DFT results

| Compound | Space group | System | Theory | Theoretical band gap [eV] | experiment |
|---|---|---|---|---|---|
| TiCo$_{2}$Be | Fm-3m | - | LDA | 0.0 | - |
| InAlO$_{3}$ | P6$_{3}$/mmc | at 1.5 GPa | HSE06@PBE | 4.1 | - |
| Ba$_{2}$AlTaO$_{6}$ | Fm-3m | - | PBE0@PBE | 6.1 | - |
| CdBr$_{2}$ | - | 2D slab | HSE06@PBE | 4.3 | - |
| InAl$_{3}$AsBi$_{3}$ | Cm | +2.4% biaxial strain in the (001) plane, other dimensions held | r2SCAN | 0.0 | - |
| ordered AlP$_{0.5}$As$_{0.5}$ | R3m | - | revPBE+D3 | 1.6 | - |
| CdZnSnGeO6 | R3 | +1.8% shear strain between [0001] and [1-100] | PBEsol | 1.5 | - |
| Ru4Pd3 | R3 | at 10 GPa | PBE | 0.0 | - |
| ordered Hf$_{0.75}$Ti$_{0.25}$O$_{2}$ | I-42m | at 8 GPa | PBEsol | 3.5 | - |
| SrIn$_{2}$As$_{2}$ | P6$_{3}$/mmc | - | r2SCAN | 0.0 | - |
| Y$_{2}$O$_{3}$ | R-3c | - | GLLB-SC | 8.1 | Y2O3 (Ia-3): band gap 5.6 eV (approximate) |
| P | - | 2D slab | HSEsol | 1.4 | - |